DFT results

Formula & Space group & Functional & Result \\
\hline
hexagonal AgSrSb & P$\bar{6}$2m & r2SCAN+rVV10 & Im ε$_{inter}$ at ħω = 3 eV 17; Im ε$_{inter}$ at ħω = 5 eV 5.5 \\
tetragonal AuPdY$_{2}$ & P4/mmm & r²SCAN & Im ε$_{inter}$ at ħω = 3 eV 4.1; Im ε$_{inter}$ at ħω = 5 eV 9.4 \\
tetragonal ZnAgBa$_{2}$ & P4/mmm & r²SCAN & Im ε$_{inter}$ at ħω = 3 eV 7.0; Im ε$_{inter}$ at ħω = 5 eV 3.5 \\
Ca2Ir2Ga3Sn & Cm & r²SCAN & Im ε$_{inter}$ at ħω = 3 eV 9.9; Im ε$_{inter}$ at ħω = 5 eV 6.2 \\
Y2IrPd & P4/mmm & r²SCAN & Im ε$_{inter}$ at ħω = 3 eV 8.9; Im ε$_{inter}$ at ħω = 5 eV 11 \\
Zr2TiGa & P4/mmm & r²SCAN & Im ε$_{inter}$ at ħω = 0.5 eV 52; Im ε$_{inter}$ at ħω = 0.75 eV 52; Im ε$_{inter}$ at ħω = 1 eV 44; Im ε$_{inter}$ at ħω = 1.25 eV 29; Im ε$_{inter}$ at ħω = 1.5 eV 25; Im ε$_{inter}$ at ħω = 2 eV 28 \\
monoclinic Cu$_{11}$YSi & C2/m & r²SCAN & Im ε$_{inter}$ at ħω = 0.5 eV 99; Im ε$_{inter}$ at ħω = 0.75 eV 80; Im ε$_{inter}$ at ħω = 1 eV 54; Im ε$_{inter}$ at ħω = 1.25 eV 34; Im ε$_{inter}$ at ħω = 1.5 eV 25; Im ε$_{inter}$ at ħω = 2 eV 13 \\
tetragonal Sn$_{8}$MgSr$_{2}$ & P4/mmm & r²SCAN & Im ε$_{inter}$ at ħω = 0.5 eV 135; Im ε$_{inter}$ at ħω = 0.75 eV 87; Im ε$_{inter}$ at ħω = 1 eV 58; Im ε$_{inter}$ at ħω = 1.25 eV 40; Im ε$_{inter}$ at ħω = 1.5 eV 26; Im ε$_{inter}$ at ħω = 2 eV 15 \\
tetragonal In$_{2}$ZnIr$_{3}$ & P4/mmm & r²SCAN & Im ε$_{inter}$ at ħω = 3 eV 13; Im ε$_{inter}$ at ħω = 5 eV 5.4 \\
tetragonal In$_{4}$Pd & I4/mmm & r²SCAN & Im ε$_{inter}$ at ħω = 0.5 eV 69; Im ε$_{inter}$ at ħω = 0.75 eV 41; Im ε$_{inter}$ at ħω = 1 eV 36; Im ε$_{inter}$ at ħω = 1.25 eV 27; Im ε$_{inter}$ at ħω = 1.5 eV 28; Im ε$_{inter}$ at ħω = 2 eV 20 \\
orthorhombic PtIr$_{2}$Ca$_{2}$ & Immm & r²SCAN & Im ε$_{inter}$ at ħω = 0.5 eV 6.4; Im ε$_{inter}$ at ħω = 0.75 eV 13; Im ε$_{inter}$ at ħω = 1 eV 18; Im ε$_{inter}$ at ħω = 1.25 eV 14; Im ε$_{inter}$ at ħω = 1.5 eV 13; Im ε$_{inter}$ at ħω = 2 eV 9.2 \\
hexagonal calcium digermanide & P6$_{3}$mc & r²SCAN & Im ε$_{inter}$ at ħω = 3 eV 26; Im ε$_{inter}$ at ħω = 5 eV 9.4 \\